When HfTeSe in P3m1 (temperature: 300, bands: hse06, doping: 20) is calculated with Boltzmann transport at a constant relaxation time (r2SCAN's bands fitted to HSE06's, with spin-orbit coupling), the Seebeck coefficient at 300 K and an electron concentration of 10²⁰ cm⁻³ in the constant relaxation time approximation is -194 uV/K, the n-type conductivity mass at 300 K and a doping level of 10²⁰ cm⁻³ is 0.47 m0, the Fermi surface complexity factor at 300 K for an electron concentration of 10²⁰ cm⁻³ is 8.6, the doping-optimized n-type power factor at 300 K for a 10 fs scattering time is 27.3 μW/(cm K²), the peak thermoelectric power factor (PF) for electrons along the most favorable axis at 300 K with a constant relaxation time of 10 fs is 40.6 μW/(cm K²) and the ratio of the maximum n-type power factor along the best axis to the worst-axis power factor at the same carrier concentration and 300 K is 25.0.